First-principles data

Task: estimate the ωB97M-V//ωB97X-D3(BJ) result for the gas-phase reaction of Al(N(CH3)2)3 with Si2H6 to form Al(N(CH3)2)2(SiH3) and SiH3N(CH3)2 (remark: not checked against measurements).
Answer: enthalpy of activation at 298 K (singlet pathway, from separated reactants) 50.3 kJ/mol